Simulation summary

compound, space group, system, method, remark, result
hexagonal calcium platinum copper arsenide (Ca2PtCuAs2), "P-6m2, no. 187", (10-12) surface plane, RPBE, -, C adsorption energy (RPBE) 3.06 eV
Co18Ni14IrCu11, R-3m, (0001) surface, RPBE, -, C adsorption energy (RPBE) 2.59 eV
(110)-oriented orthorhombic nickel digermanide surface, "Cmce, no. 64", -, RPBE, -, C adsorption energy (RPBE) 3.53 eV; adsorption energy of CH3 calculated with the RPBE functional 0.64 eV; relative adsorption energy E_ad(C) − E_ad(CH3) at the RPBE level 2.89 eV
monoclinic iridium lead tin germanide (Ir2PbSn3Ge2), "P2_1, no. 4", "(100) surface plane, slab: large", RPBE, -, C adsorption energy (RPBE) 3.96 eV; adsorption energy of CH3 calculated with the RPBE functional 0.83 eV; relative adsorption energy E_ad(C) − E_ad(CH3) at the RPBE level 3.13 eV
La2Pd2Pb, P4/mbm, (201) surface, RPBE, -, C adsorption energy (RPBE) 3.20 eV; adsorption energy of CH3 calculated with the RPBE functional 0.68 eV; relative adsorption energy E_ad(C) − E_ad(CH3) at the RPBE level 2.51 eV
(100)-oriented luzonite-type In0.25Ga0.75As surface, -, -, RPBE, relaxed again to a volume 9% larger than its try's, C adsorption energy (RPBE) 4.27 eV
(11-21)-oriented hexagonal Lu-Pd-In compound LuPdIn surface, "P-62m, no. 189", -, RPBE, -, C adsorption energy (RPBE) 2.80 eV; adsorption energy of CH3 calculated with the RPBE functional 0.71 eV; relative adsorption energy E_ad(C) − E_ad(CH3) at the RPBE level 2.09 eV
(0001)-oriented trigonal Ti-Ni-Pd compound Ti2Ni5Pd surface, "P3m1, no. 156", -, RPBE, -, C adsorption energy (RPBE) 3.94 eV
(112)-oriented tetragonal ordered Ni3Ge0.5Si0.5 surface, "P4/mmm, no. 123", -, RPBE, -, C adsorption energy (RPBE) 2.54 eV; O adsorption energy (RPBE) 0.14 eV; RPBE adsorption energy of C relative to that of O 2.40 eV